DFT results

formula; space group; case; functional; result
Au4Br8LiNa3; R-3m, No. 166; -; DFT-PBEsol; "crystal density 4.959 g cm⁻³; average nearest-neighbor distance 2.518 Å; a-axis length 8.735 Å; lattice parameter c 22.85 Å; mean interatomic distance between lithium and its 6 nearest neighbouring atoms 2.748 Å; mean interatomic distance between sodium and its 6 nearest neighbouring atoms 2.936 Å"
Sc2Rh4Pt2B; I4/mmm; neutral Pt-on-Rh antisite, 36-atom cell; HSEsol; DOS near EF (about ±0.4 eV) 0.510 states/eV per atom
Ca8BiSbTe4Br2; C222; -; DFT-PBEsol; "orientationally averaged effective hole mass (harmonic average) 0.255 m_0; median energy of optical transitions 3.925 eV; excess enthalpy over a mechanical mixture of Cccm Ca4BiTe2Br and Cccm Ca4SbTe2Br 0.045 meV/atom"
Ge6SSeTe4; P1; neutral Ge vacancy (next to 1 S and 5 Te), 24-atom cell, from the pure elements; PET-OMAD-S (machine-learned potential); E_form 0.25 eV